Computed values

## Hf2 O8 Ti1 V1 in No. 8, biaxially strained by +2% in the (100) plane
DFT-r2SCAN results
longest V–X distance (X = first-shell neighbor): 2.192 Å
perpendicular strain ε⊥ along the (100) normal: -1.763 %

## Mn1 P2 V1 in No. 31, ε_[100] = -1%, uniaxial
DFT-PBEsol results
longest V–X distance (X = first-shell neighbor): 2.382 Å
⟨ε⊥⟩: 0.239 %